OH-terminated α-cristobalite SiO<sub>2</sub>(101) (4.9 single silanols/nm²), etch step (*NH)2(*O)SiF + HF(g) + NH3(g) → (*NH)(*O)SiF2···*NH2 + NH3(g) (HF adding across the Si-N back bond, with NH3 as the proton's relay; NH in place of two of the site's O neighbours), 1.63 nm^2 surface supercell / RPBE//r²SCAN+rVV10 (remark: not checked against measurements; a proton is already shared or passed in the adsorbed state) / co-adsorption energy of both molecules before reaction (negative if bound): -0.79 eV